- the reaction CH3CH2O* → CH3CHO* + H* on Ir(111): rev-vdW-DF2 (remark: not checked against measurements) reaction energy (each species adsorbed separately) -0.36 eV
- *CH3CHO → *CH3CO + *H over Ru(10-15): rev-vdW-DF2 (remark: not checked against measurements) reaction energy (each species adsorbed separately) -0.31 eV
- bare Mo(110), reaction MoCp2H2 → MoH(C5H5)2* + H* (MoCp2H2 = bis(cyclopentadienyl)dihydridomolybdenum) at a full inhibitor layer of bis(dimethylamino)dimethylsilane (bound by SiMe2(NMe2)2 → SiC6H17N2* + ½ H2; 2.0 per nm²), 1.54 nm² cell: rev-vdW-DF2//r2SCAN+rVV10 (remark: not checked against measurements; other bonds change too; the inhibitors move aside, over an unknown barrier) reaction energy (from the separated reactants to the adsorbed products) -1.17 eV
- surface reaction of acac ligands with adsorbed NH3 to adsorbed Hacac and NH2 on Co(0001), Hacac: acetylacetone (enol), acac: acetylacetonate: r2SCAN+rVV10//rev-vdW-DF2 (remark: not checked against measurements) reaction energy (each species adsorbed separately) 0.78 eV
- amorphous HfO2 with 6.7 OH/nm², reaction O-H* + Ru(tmm)(CO)3 → O-Ru(CO)3(tmm·H)* (Ru(tmm)(CO)3 = tricarbonyl(trimethylenemethane)ruthenium) at a full inhibitor layer of ethanol (bound by EtOH + OH* → C2H5O* + H2O; 5.9 per nm²), less one molecule per cell,, in-plane cell area 1.19 nm²: HSE06-D3(BJ)//r2SCAN+rVV10 (remark: not checked against measurements; one patch of a glass that a learned potential made) reaction energy (from the separated reactants to the adsorbed products) 1.31 eV
- amorphous SiO2 with 4.1 OH/nm², reaction O-SiH(NMe2)2* + H2O → O-SiH(NMe2)(OH)* + HNMe2 (co-reactant's ligand exchange; following O-H* + SiH(NMe2)3 → O-SiH(NMe2)2* + HNMe2; the grafted Si is bonded to one O of the surface), in-plane supercell area 1.45 nm²: r2SCAN+rVV10 (remark: not checked against measurements; one patch of a glass that a learned potential made; the by-product is still bonded) reaction energy (from the separated reactants to the adsorbed products, before desorption) -0.53 eV, desorption energy of the gaseous product 0.23 eV
- bare W(110), reaction HfCp(NMe2)3 → C11H22HfN3* + H* (by C-H scission; HfCp(NMe2)3 = (cyclopentadienyl)tris(dimethylamido)hafnium) at a full inhibitor layer of methanethiol (bound by MeSH → CH3S* + ½ H2; 8.1 per nm²), 1.48 nm² cell: optB88-vdW//r2SCAN+rVV10 (remark: not checked against measurements; a product has no bond to the surface, and might desorb) reaction energy (from the separated reactants to the adsorbed products) 1.22 eV
- amorphous Al2O3 with 7.2 OH/nm², reaction [C4H7O2]* + MoCl5 → Cl* + [C4H7O2]MoCl4* at a full inhibitor layer of butanoic acid (bound by nPrCOOH + OH* → C4H7O2* + H2O; 4.5 per nm²), less one molecule per cell,, in-plane cell area 1.11 nm²: r2SCAN+rVV10 (remark: not checked against measurements; one patch of a glass that a learned potential made; the reference layer relaxed to a lower form; the slab has a lower form) reaction energy (from the separated reactants to the adsorbed products) -0.02 eV
- a-Si3N4 slab terminated by NH2 (4.3 nm⁻²) and NH (4.3 nm⁻²), reaction [CH3O3S]* + Hf(NMe2)4 → NMe2* + [CH3O3S]Hf(NMe2)3 (Hf(NMe2)4 = tetrakis(dimethylamido)hafnium) at a full inhibitor layer of methanesulfonic acid (bound by MeSO3H + NH2* → CH3SO3* + NH3; 3.4 per nm²), less one molecule per cell,, in-plane cell area 1.16 nm²: ωB97M-V//r2SCAN+rVV10 (remark: not checked against measurements; its edge-sharing tetrahedra may be unusually reactive; one patch of a glass that a learned potential made; the separated products may be too high; the slab has a lower form) reaction energy (from the separated reactants to the separated products) -0.66 eV
- reaction AlH(Cp)* → Al(Cp)* + H* on Al-terminated Al3Ta(110): rev-vdW-DF2 (remark: this method puts whole depositions too far uphill) reaction energy (each species adsorbed separately) 0.58 eV
- decomposition of CNH2* into CNH* and H* over Si/Ti-terminated TiSi2(131) in the C54 phase (lattice constants ordered a < b < c): optB88-vdW//rev-vdW-DF2 (remark: not checked against measurements) reaction energy (each species adsorbed separately) 0.13 eV
- (2×1)-reconstructed Si(100) carrying one H on every dimer atom, etch step H(g) → H (on its neighbour Ge), with the surface's Si-Ge parted (the first reaction of H• near the Si-Ge back bond of (*Ge)2(*SiH)SiH; Ge in place of two of the site's Si neighbours), 1.18 nm² slab cell: HSE06-D3(BJ)//r2SCAN+rVV10 with a CCSD(T) cluster correction (remark: not checked against measurements) reaction energy (from the separated reactants to the product) -0.75 eV